DFT results

Compound & Case & Method & Remark & IR intensity gained per cell (single-line equivalent at equal height) [km/mol] \\
\hline
a-SiO$_{2}$ (4.1 OH/nm²) & gain peak (mostly the O-H stretch of OH bonded to Si; the lower in wavenumber of 2 such) in the infrared difference spectrum (after less before, reacting groups only, field normal to the surface, 20 cm-1 line width) of the step O-H* + O-Ru(C5H5)* → (O)2Ru* + CpH (earlier: RuCp2 binds at O-H and loses Cp as CpH), 1.5 nm² surface cell & r2SCAN+rVV10 & not checked against measurements; one small patch, and a learned potential made the glass; the product may have lower forms & 11 \\
β-Si3N4(0001) with 6.0 NH2 and 6.0 NH per nm² & gain peak (mostly the antisymmetric N-H stretch of weakly hydrogen-bonded NH2 bonded to Hf and Si) in the infrared difference spectrum (after less before, reacting groups only, field normal to the surface, 20 cm-1 line width) of the step N-HfCl3* + N2H4 → N-HfCl2(NHNH2)* + HCl (earlier: HfCl4 binds at N-H and loses Cl as HCl), 1.5 nm² cell & r2SCAN+rVV10 & not checked against measurements; the product may have lower forms & 10 \\
adsorbate-free Si(001)-(2x1) & gain peak (mostly the Si-H stretch of SiH2 bonded to Cl and Si; the higher in wavenumber of 2 such) in the infrared difference spectrum (after less before, reacting groups only, field normal to the surface, 20 cm-1 line width) of the step SiH3Cl(g) → SiH2Cl* + H* (at the two atoms of one dimer (bare Si and bare Si)), 2.4 nm² surface cell & r2SCAN+rVV10 & not checked against measurements; the product may have lower forms & 22 \\